| Crystal | Case | Functional | Remark | Isotropic hyperfine interaction constant of the ¹⁷O nucleus [MHz] | ¹⁷O hyperfine principal value (smallest in magnitude) [MHz] | Intermediate-magnitude principal value of the ¹⁷O hyperfine tensor [MHz] | Largest-magnitude principal value of the ¹⁷O hyperfine tensor [MHz] |
|---|---|---|---|---|---|---|---|
| InGaZnO4 in a low-density amorphous state at 4.75 g/cm³ | O atom (neighbours Ga at 1.82 Å (which has 4 O), Zn at 1.90 Å (4 O), In at 2.10 Å (4 O); 3.04 Å from the defect) at an O vacancy (charge +1; the missing O was bonded to 1 In and 1 Ga; nearest metals Ga at 1.9 Å, In at 1.9 Å, In at 3.2 Å, Zn at 3.5 Å and Zn at 3.9 Å) | HSE06 on r2SCAN geometries | not checked against measurements; a learned potential made the glass; this form is never the stable one in HSE06 | -36.3 | -22.8 | -23.2 | -62.9 |
| a-Ga2O3 | O atom (neighbours Ga at 1.77 Å (which has 4 O), Ga at 1.78 Å (3 O); 3.28 Å from the defect) at an O vacancy (charge +1; the missing O was bonded to 4 Ga; nearest metals Ga at 1.7 Å, Ga at 2.1 Å, Ga at 2.2 Å, Ga at 2.3 Å and Ga at 3.3 Å) | HSE06 on r2SCAN geometries | not checked against measurements; a learned potential made the glass; this form is never the stable one in HSE06 | -25.3 | -15.0 | -16.0 | -44.8 |